First-principles data

Q: What does r²SCAN+rVV10 give for K12O3SI4 (#229)?
A: The mean Bader charge (K) is 0.79 e, the mean Bader charge (O) is -1.53 e, the mean Bader charge (S) is -1.52 e and the mean Bader charge (I) is -0.84 e.

Task: estimate the r²SCAN+rVV10 result for Tl2CS3 (#15).
Answer: shear modulus 8.3 GPa, Young's modulus 22.0 GPa, Poisson ratio 0.32, density 6.04 g/cm³, hydrostatic bulk modulus 18.6 GPa and universal anisotropy index 1.9